With BEEF-vdW, we obtain for VAsO5 (P4/nmm, tetragonal) a formation enthalpy of -1.71 eV atom⁻¹.
Calculations on Na5CuO2Te (P4/mmm, tetragonal) with r2SCAN yield a cell length a of 4.687 Å, a lattice parameter c of 8.335 Å, a density of 3.066 g/cm^3 and a mean NN distance of 2.261 Å.
With r2SCAN, we obtain for ordered SrS0.5Se0.5 (R3m, rhombohedral) a formation enthalpy of -2.32 eV atom⁻¹.
Calculations on KInO2 (P63/mmc, hexagonal) (-1% (11-20) biaxial strain) with r2SCAN yield a cell length a of 3.286 Å, a lattice parameter c of 12.11 Å, a density of 5.409 g/cm^3, a mean NN distance of 2.322 Å, a shortest K–neighbor distance in the first coordination shell of 2.681 Å and a maximum first-shell K–neighbour separation r_max of 2.689 Å.
With PBEsol, we obtain for Sr3Al2O6 (I4/mmm, tetragonal) a Debye temperature from elastic wave velocities of 552.3 K.
Calculations on NbTa2Mo3 (Cmm2, orthorhombic) with PBEsol yield an average volume per atom of 16.4 A^3/atom.
With OFR2, we obtain for Ta3Cr2 (R-3m, rhombohedral) a DOS near EF (about ±0.2 eV) of 0.788 states/eV per atom.
Calculations on Ni3Sn-type La3Al (P63/mmc) with PBEsol yield a calculated bandgap of 0.00 eV. In the lab, La3Al (P63/mmc) shows a band gap of 0 eV (a metal, no gap).
With PBEsol, we obtain for Cd2Pb2S3Se (Pmm2, orthorhombic) a formation enthalpy of -0.42 eV atom⁻¹.
With PET-OMat-S (machine-learned potential), we obtain for ZrCu4Ga (F-43m, cubic) a c11 of 124.8 GPa, a c12 of 127.5 GPa, a c44 of 47.86 GPa and a maximum phonon frequency at Γ (simulation cell) of 325.6 cm-1.
With r2SCAN, we obtain for HfFeIrGa (F-43m) a density of 14.18 g/cm^3, a mean NN distance of 2.663 Å, a cell length a of 6.149 Å and a mean distance d_avg of the 8 nearest atoms from the Ga site of 2.663 Å.
With r2SCAN, we obtain for CaNb2O6 (C2/m, monoclinic) a density of 4.301 g/cm^3, a mean NN distance of 1.915 Å, a cell length a of 9.997 Å, a cell length b of 3.816 Å, a lattice parameter c of 7.240 Å and a β (conventional cell) of 115.9 °. When CaNb2O6 (fersmite, Pbcn) is measured, the density is 4.79 g/cm³ (natural mineral, about 6 wt% rare-earth oxides and 2 wt% TiO2).
Calculations on Pt2Ni2GeSi (P4mm, tetragonal) with PBEsol yield an average volume per atom of 13.0 A^3/atom.
Calculations on CdHgSTe (Pmm2, orthorhombic) (+0.8% (001) biaxial strain) with PBEsol yield a lowest zone-centre optic mode frequency (negative when imaginary) of 14.19 cm-1.
Calculations on BaC2 (C2/c, monoclinic) with DD-RSH-CAM yield a calculated Eg^dir of 4.865 eV.
With PBEsol, we obtain for CsH2I (Pmmn, orthorhombic) (remark: without LO-TO splitting) a highest optical phonon frequency at Γ of 4073 cm-1.